Computed values

Within r2SCAN meta-GGA, tetragonal Cu4La3Sb4O2 (I4/mmm) is found to have an average interband contribution to Im(ε) in the 800–2500 nm range of 13.

orthorhombic CdIrLa (Cmcm) was studied in r2SCAN meta-GGA, where its average interband contribution to Im(ε) in the 800–2500 nm range equals 35.